Calculated properties

the gas-phase insertion NbH3Cp2 + SiCl2 → NbH2(SiHCl2)Cp2 by ωB97M-V//ωB97X-D3(BJ) (remark: this method missed its lab check on activation energies) → enthalpy barrier at 298 K with respect to the free reactants on the singlet potential energy surface -31.2 kJ mol⁻¹
amorphous SiO2 terminated with free OH groups at 1.4 per nm², etch step (*O)Si(OH)3 + H2O(g) → *OH + Si(OH)4(g) (H2O breaking the last Si-O back bond; once the site has reacted with 2 H2O), Si site with initial Si-O bond lengths of 1.61, 1.63, 1.63 and 1.63 Å, cleavage of the 1.63 Å bond, 1.45 nm² surface cell by r2SCAN+rVV10 (remark: one patch of a glass that a learned potential made; one site of one small amorphous model; the reference surface relaxed to a lower form; the surface is metastable, as it has a lower form) → highest occupied eigenvalue of the reacted slab, referenced to the vacuum level, with no gas-phase products present -7.44 eV, vacuum-aligned lowest unoccupied level of the product slab, free of gaseous products -1.77 eV, Δμ per cell along the outward normal (final minus initial surface, any gaseous product removed) 0.30 e Å
Cu(CH3CH(CH3)NC(CH3)NC(CH3)CH3) adsorbed on Al/Cu-terminated θ-CuAl2(101) by optB88-vdW//rev-vdW-DF2 (remark: the same calculation in rev-vdW-DF2 missed its lab check) → formation energy ΔE_f with respect to solid copper and gaseous CH4, NH3 and H2 5.63 eV
ZrO2 (polar orthorhombic, Pca2_1) with Mg on 3.12% of cation sites and O-site vacancies of which 1.56% of O sites are compensating and 1.56% uncompensated, at zero stress, single quasirandom Zr31MgO62 supercell without domain walls, tensor axes: 1 long axis, 3 along P (P = 0 in fluorite) by HSE06 (remark: not checked against measurements) → piezoelectric stress constant e33 -1.36 C/m², piezoelectric stress constant e31 -1.67 C/m², piezoelectric stress constant e32 -1.59 C/m², piezoelectric stress constant e15 -0.26 C/m², piezoelectric stress constant e24 0.66 C/m²
ordered Hf0.5Zr0.5O2 [Pc], Si_{Hf}-N_{O}, polar orthorhombic phase, Hf and Zr in alternate (001) planes, charge +3, at a 3-fold site of O, C1 symmetry, local vibrational mode: the 2nd highest of 2 by RPBE at r2SCAN's lattice (remark: its lab check passed, but had no case like this) → mode frequency (harmonic) 816 cm-1
zinc-blende GaAs, O_{As}-Cu_{Ga}, charge state -1 by r2SCAN (remark: such values missed their lab check; one k-point can split like atoms by about 0.3 eV) → initial-state As 3d BE shift vs. the perfect crystal (avg. of 3 atoms, 3.1 Å from defect center) -0.72 eV, initial-state As 3d BE shift vs. the perfect crystal (avg. of 2 atoms, 4.0 Å from defect center) -0.14 eV, initial-state As 3d BE shift vs. the perfect crystal (avg. of 3 atoms, 5.0 Å from defect center) -0.14 eV
monoclinic HfO2 [P21/c], Mg on Hf's site next to Sn on Hf's site, in its lowest form at each charge by DD-r2SCAN (remark: not checked against measurements) → P_min (q = -2, E_F at VBM), lowest principal value of the elastic dipole tensor P_ij (P > 0 for expansion) -5.8 eV, middle eigenvalue of the elastic dipole tensor, charge state -2, E_F at the valence band maximum (positive for lattice expansion) 2.3 eV, largest elastic dipole eigenvalue at charge -2, Fermi energy at the valence-band maximum (positive if the lattice expands) 9.2 eV
V_O + 2H defect close to the interface of HfO2/SiO2 on Si0.75Ge0.25(001) strained to match Si, distance to interface 1: 1.3 Å, in the a-SiO2 that adjoins the (001)-oriented top surface of Si0.75Ge0.25 there by r2SCAN (remark: one site in one model; not checked against measurements) → binding energy (positive if bound) relative to 2 separate atoms of interstitial H 1.2 Å into the amorphous SiO2 (Fermi level at the VBM of Si0.75Ge0.25) 1.59 eV, binding energy (positive if bound) relative to 2 separate atoms of interstitial H 1.2 Å into the amorphous SiO2 (Fermi level at mid-gap of Si0.75Ge0.25) 1.02 eV, binding energy (positive if bound) relative to 2 separate atoms of interstitial H 1.2 Å into the amorphous SiO2 (Fermi level at the CBM of Si0.75Ge0.25) 0.45 eV
interstitial C near the interface of SiO2 on the polar faces of 4H-SiC (model 3), 0.6 Å into the amorphous SiO2 from interface 2, the C face, (000-1), of 4H-SiC against SiO2, bonded to 1 C + 1 O at charge +2, bonded to 1 C + 1 H + 1 O + 1 Si at charge -2 by r2SCAN (remark: one site in one model; includes a wider rearrangement of the stack; the defect moves or rebonds away from this site; a charge may be bound only by the small cell; the same calculation in HSE06 missed its lab check) → effective correlation energy U for defect charge q = -1 -0.56 eV
Ge(001)-(2×1) with all other surface sites capped by H, reaction CH3* + H* → CH4(g) (recombinative desorption) at neighbouring atoms of two dimers in one row (Ge-CH3 and Ge-H), 2.56 nm² surface cell by rev-vdW-DF2//r2SCAN+rVV10 (remark: r2SCAN+rVV10 missed its lab check on barriers) → barrier height 2.22 eV, E_a,rev (from adsorbed products) 1.48 eV
subsurface interstitial N under the ferromagnetic Co(0001) surface, least strongly bound atom of the N adlayer (10.5 nm⁻², 5 per cell), lowest-energy site at a depth of up to 2.15 Å, other adatoms remaining on the surface by rev-vdW-DF2 (remark: this method missed its lab check on pure metals; metastable, as a structure with another adatom moved lies lower) → ΔE vs. N(ads) -0.31 eV
Sb in place of one Al atom in the top plane of the Al/Ru-terminated RuAl(110) surface by rev-vdW-DF2 → perpendicular height of antimony measured from the outermost atoms of the clean surface 0.38 Å, deviation of the antimony atom from the regular lattice position 0.38 Å, Sb–Ru nearest-neighbour distance 2.66 Å, Sb–Al nearest-neighbour distance 3.08 Å, Sb Bader charge 0.21 e, maximum displacement of the host atoms 0.07 Å
non-crystalline In-Zn oxide of metal composition In:Zn = 1:1, O atom (bonded to 3 In and 1 Zn at 2.00 to 2.31 Å), defect-free quenched configuration #7 by HSE06 on r2SCAN geometries (remark: such values missed their lab check; a learned potential made the glass) → C_Q(¹⁷O) 2.82 MHz
amorphous Al2O3 on monolayer MoS2, O atom (bonded to 3 Al at 1.81 to 1.92 Å; 2.6 Å from the defect's centre; 3.2 Å into the amorphous Al2O3 from the interface) at an O dangling bond (backed by two Al) with F in place of the O (charge 0; 2.0 Å into the amorphous Al2O3 from the interface) in a stack by r2SCAN ΔSCF on HSE06+D3(BJ) geometries (remark: atoms' shifts narrowly missed their lab check; one small model of the interface) → O 1s core-electron binding energy shift (ΔCEBE), zeroed at the interior average of the amorphous Al2O3 film without the defect -0.90 eV
C [Fd-3m], Va_{C}-Sn_{C}, total magnetic moment 1 μB for q = +1 and 2 μB for q = 0 by DD-r2SCAN → mass-weighted structural difference ΔQ = (Σ m_i ΔR_i²)^½ between charge states +1 and 0 0.17 amu^½ Å, ΔR_max between charge states +1 and 0 0.01 Å
4H-SiC [P6_3mc], Ga_{Si}-Cl_{C}, 4H polytype, charge 0, on the Si site with 4 C at 1.89 to 1.90 Å and the C site with 4 Si at 1.88 to 1.90 Å, atom: Si with 3 C at 1.85 Å and 3 Si at 2.48 to 2.50 Å, 2.6 Å from the defect by r2SCAN → ground-state q_Bader(Si) 2.00 e, Δq_Bader(Si) relative to the pristine bulk -0.77 e
yttrium aluminum garnet (Y3Al5O12), Ba_{Al}, Wyckoff 24d, CN = 4 (O), d_avg = 1.77 Å by r2SCAN (remark: a lower state may be missing) → no. of unpaired e⁻ (charge +3) 0.0, no. of unpaired e⁻ (charge 0) 1, no. of unpaired e⁻ (charge -1) 0.0
aqueous conversion of [Co(C6H4O7)(H2O)3]⁻ (octahedral, singlet, ligand bound by 1 alcohol O and 2 carboxyl O) to [Co(C6H5O7)(OH)(H2O)2]⁻ (octahedral, quintet, ligand bound by 1 alcohol O and 2 carboxyl O, protonated at carboxyl O), balanced by liquid water; ligand, in any protonation state: citrate by ωB97M-V/SMD//B3LYP-D4 with no outer waters (remark: not checked against measurements) → standard ΔG at 25 °C 36.0 kJ mol⁻¹
amorphous In-Ga-Zn-O (In:Ga:Zn = 2:3:1), O atom (bonded to 3 In; 2.86 Å from the defect) at an O vacancy (charge 0; the missing O was bonded to 1 In and 2 Ga; nearest metals In at 1.6 Å, Ga at 1.8 Å, Ga at 2.1 Å, In at 2.9 Å and In at 3.6 Å) by r2SCAN (remark: such values missed their lab check; a learned potential made the glass) → C_Q(¹⁷O) 5.87 MHz, η_Q 0.21
gaseous ZnCl(OiPr), name: chloro(isopropoxo)zinc by G0W0@ωB97X-D3(BJ)//ωB97X-D3(BJ) (remark: not checked against measurements) → electron binding energy of occupied level 2, numbered downward from the highest with degenerate levels taken together 10.6 eV, electron binding energy of occupied level 3, numbered downward from the highest with degenerate levels taken together 11.8 eV, electron binding energy of occupied level 4, numbered downward from the highest with degenerate levels taken together 13.0 eV, electron binding energy of occupied level 5, numbered downward from the highest with degenerate levels taken together 13.0 eV, electron binding energy of occupied level 6, numbered downward from the highest with degenerate levels taken together 13.2 eV, electron binding energy of occupied level 7, numbered downward from the highest with degenerate levels taken together 13.8 eV
the gas-phase protolysis AlH(CH3)2 + H2 → AlH2(CH3) + CH4 by CCSD(T)//ωB97X-D3(BJ) (remark: the same calculation in ωB97M-V missed its lab check on activation energies) → enthalpy barrier at 298 K with respect to the free reactants on the singlet potential energy surface 115.6 kJ mol⁻¹
adsorbed MoO2Cl2 on Si-terminated Mo3Si(110) carrying 11.8 pre-adsorbed O per nm², surface cell area 1.35 nm² by rev-vdW-DF2 (remark: the surface itself rearranges; the layer rearranges into a higher form than its reference, and a lower one may exist; it may split as it lands; the layer has a lower arrangement that the search missed) → longest Mo–O bond in the adsorbed species 2.11 Å
gas-phase proton-transfer reaction CrO2Cl2 + CH3OH → CrO2(CH3O)Cl + HCl by ωB97X-D3(BJ) → entropy of activation at 298 K with respect to the free reactants (singlet channel, 1 bar standard state) -157.1 J/(mol K), ΔE_ZPE (singlet TS minus separated reactants) -8.8 kJ mol⁻¹
added helium atom in amorphous Ta4N5, in one cell, at the most stable site, with nearby atoms N 2.39, N 2.48, N 2.50, N 2.51, N 2.52, Ta 2.57, Ta 2.93, Ta 2.96, Ta 3.08, Ta 3.24 Å away by r2SCAN (remark: a learned potential made the glass) → He Bader charge -0.05 e, approximate V̄_He per atom 5.0 Å^3, largest displacement of any host atom (here Ta) 0.67 Å